First-principles data

1. CaVZnF6 [P312], +2.4% biaxial strain in the (0001) plane: DFT (PBEsol) (remark: without LO-TO splitting) highest optical phonon frequency at Γ 432 cm⁻¹
2. Ga7AlAs7Bi [R3m]: r²SCAN+D3(BJ) calculated bandgap 0.00 eV